First-principles data

We ran DFT-LDA on an anatase cell of 8 TiO₂ units with Zn occupying 1 of the Ti sites and 1 of the interstitial sites (stress-free P1 cell, most stable atomic arrangement found, axes from the ideal anatase lattice (a ≤ b), evaluated for a single domain at 0 K with strain clamped) (remark: the same calculation in r2SCAN+rVV10 missed its lab check; the cell is polar, so this may be a frozen ferroelectric's response) and found that its mean static permittivity is 43.2, its static permittivity along a is 49.4, its static permittivity along b is 49.8 and its static permittivity along c is 30.5.